compound, case, theory, remark, result
a-Si₃N₄ with an areal density of 4.3 per nm² for NH₂ and 4.3 per nm² for NH, "reaction C3H4F3S* → C3H3F3 + S* + H* at a full inhibitor layer of CF3C2H4SH (bound by CF3C2H4SH + NH2* → C3H4SF3* + NH3; 3.4 per nm²), 1.16 nm² cell", transition-state theory on r2SCAN+rVV10, this method missed its lab check on layers' densities and losses; its edge-sharing tetrahedra may be unusually reactive; one patch of a glass that a learned potential made; the slab has a lower form, Arrhenius activation energy for the forward reaction (250 °C) 1.86 eV; common logarithm of the preexponential factor (in s⁻¹) of the forward rate constant at 250 °C 13.0; log10 k_fwd (k_fwd in s⁻¹) at 250 °C -4.9; log10 of the reverse rate constant in s⁻¹ at 250 °C 3.6; Arrhenius-form activation energy for release of the gaseous product from the surface at 250 °C 0.40 eV; log10 of the product desorption prefactor in s⁻¹ (250 °C) 16.1
amorphous HfO2 with 6.7 OH per nm², "reaction C4H9S* + H* → BuSH at a full inhibitor layer of butanethiol (bound by BuSH + OH* → C4H9S* + H2O; 3.3 per nm²), 1.19 nm² cell", transition-state theory on ωB97M-V//r2SCAN+rVV10, r2SCAN+rVV10 missed its lab check on layers' densities and losses; one patch of a glass that a learned potential made, Arrhenius activation energy for the forward reaction (250 °C) 1.01 eV; log10 k_fwd (k_fwd in s⁻¹) at 250 °C 2.9; log10 of the reverse rate constant in s⁻¹ at 250 °C 12.1; Arrhenius-form activation energy for release of the gaseous product from the surface at 250 °C 1.36 eV; decadic logarithm of the rate constant for release of the gaseous product from the surface in s⁻¹ at 250 °C 4.6
a-Al₂O₃ (7.2 OH/nm²), "reaction C5H10F3OSi* + H* → C5H11F3OSi at a full inhibitor layer of (dimethylamino)dimethyl(3,3,3-trifluoropropyl)silane (bound by SiMe2(C2H4CF3)(NMe2) + H* → SiC5H10F3* + C2H7N; 1.8 per nm²), 1.11 nm² cell", transition-state theory on rev-vdW-DF2//r2SCAN+rVV10, r2SCAN+rVV10 missed its lab check on layers' densities and losses; one patch of a glass that a learned potential made; the slab has a lower form, Arrhenius activation energy for the forward reaction (250 °C) 1.14 eV; log10 k_fwd (k_fwd in s⁻¹) at 250 °C 1.5; Arrhenius-form activation energy for release of the gaseous product from the surface at 250 °C 1.15 eV; decadic logarithm of the rate constant for release of the gaseous product from the surface in s⁻¹ at 250 °C 8.5
clean (110) surface of molybdenum, "reaction C4H10N* → C4H9* + HN* at a full inhibitor layer of butylamine (bound by BuNH2 → C4H10N* + ½ H2; 5.9 per nm²), 1.54 nm² cell", transition-state theory on rev-vdW-DF2//r2SCAN+rVV10, r2SCAN+rVV10 missed its lab check on layers' densities and losses; with estimated vibrations, "Arrhenius activation energy for the forward reaction (250 °C) 1.24 eV; log10 k_fwd (k_fwd in s⁻¹) at 250 °C 1.8; lg(rf / s⁻¹) per site, reverse reaction excluded, T = 250 °C 1.8"
clean (111) surface of copper, "reaction C4H10N* → C4H9N + H* at a full inhibitor layer of butylamine (bound by BuNH2 → C4H10N* + ½ H2; 6.1 per nm²), 1.48 nm² cell", transition-state theory on rev-vdW-DF2//r2SCAN+rVV10, r2SCAN+rVV10 missed its lab check on layers' densities and losses, Arrhenius activation energy for the forward reaction (250 °C) 0.97 eV; log10 k_fwd (k_fwd in s⁻¹) at 250 °C 4.0; log10 of the reverse rate constant in s⁻¹ at 250 °C 8.1; Arrhenius-form activation energy for release of the gaseous product from the surface at 250 °C 0.62 eV; decadic logarithm of the rate constant for release of the gaseous product from the surface in s⁻¹ at 250 °C 12.1
clean (110) surface of tungsten, "reaction C5H13O2Si* → C3H7* + C2H6O2Si* at a full inhibitor layer of trimethoxy(propyl)silane (bound by Si(nPr)(OMe)3 → SiC5H13O2* + CH2O* + ½ H2; 2.0 per nm²), 1.48 nm² cell", transition-state theory on rev-vdW-DF2//r2SCAN+rVV10, r2SCAN+rVV10 missed its lab check on layers' densities and losses; an unconfirmed saddle; with estimated vibrations, "Arrhenius activation energy for the forward reaction (250 °C) 1.34 eV; log10 k_fwd (k_fwd in s⁻¹) at 250 °C 0.6; lg(rf / s⁻¹) per site, reverse reaction excluded, T = 250 °C 0.6"
"hydroxylated monoclinic ZrO2(-111), with 4.5 bridging OH per nm²", "reaction C4H9S* + H* → BuSH at a full inhibitor layer of butanethiol (bound by BuSH + OH* → C4H9S* + H2O; 3.0 per nm²), 1.33 nm² cell", transition-state theory on HSE06-D3(BJ)//r2SCAN+rVV10, r2SCAN+rVV10 missed its lab check on layers' densities and losses, Arrhenius activation energy for the forward reaction (250 °C) 0.96 eV; log10 k_fwd (k_fwd in s⁻¹) at 250 °C 3.9; log10 of the reverse rate constant in s⁻¹ at 250 °C 12.7; Arrhenius-form activation energy for release of the gaseous product from the surface at 250 °C 1.09 eV; decadic logarithm of the rate constant for release of the gaseous product from the surface in s⁻¹ at 250 °C 7.3
a-TiO₂ (4.1 OH/nm²), "reaction C6H11O* + H* → C6H12O at a full inhibitor layer of 3-hexyne (bound by hexyne + H* → C6H11*; 2.7 per nm²), 1.46 nm² cell", transition-state theory on HSE06-D3(BJ)//r2SCAN+rVV10, r2SCAN+rVV10 missed its lab check on layers' densities and losses; one patch of a glass that a learned potential made, Arrhenius activation energy for the forward reaction (250 °C) 0.85 eV; log10 k_fwd (k_fwd in s⁻¹) at 250 °C 4.9; log10 of the reverse rate constant in s⁻¹ at 250 °C 12.1; Arrhenius-form activation energy for release of the gaseous product from the surface at 250 °C 1.37 eV; decadic logarithm of the rate constant for release of the gaseous product from the surface in s⁻¹ at 250 °C 5.6
amorphous SiO2 with 4.1 OH per nm², "reaction C3H9OSi* + H* → C3H10OSi at a full inhibitor layer of (diethylamino)trimethylsilane (bound by SiMe3(NEt2) + H* → SiC3H9* + C4H11N; 2.8 per nm²), 1.45 nm² cell", transition-state theory on r2SCAN+rVV10, this method missed its lab check on layers' densities and losses; a lower path may exist; an unconfirmed saddle; one patch of a glass that a learned potential made; the slab has a lower form; with estimated vibrations, Arrhenius activation energy for the forward reaction (250 °C) 1.53 eV; common logarithm of the preexponential factor (in s⁻¹) of the forward rate constant at 250 °C 13.5; log10 k_fwd (k_fwd in s⁻¹) at 250 °C -1.3; log10 of the reverse rate constant in s⁻¹ at 250 °C 11.4
clean (0001) surface of ruthenium, "reaction C2F3O2* → CF3* + CO2 at a full inhibitor layer of CF3COOH (bound by CF3COOH → C2O2F3* + ½ H2; 6.3 per nm²), 1.57 nm² cell", transition-state theory on optB88-vdW//r2SCAN+rVV10, r2SCAN+rVV10 missed its lab check on layers' densities and losses; other bonds change too; with estimated vibrations, Arrhenius activation energy for the forward reaction (250 °C) 2.07 eV; log10 k_fwd (k_fwd in s⁻¹) at 250 °C -6.8; log10 of the reverse rate constant in s⁻¹ at 250 °C 8.4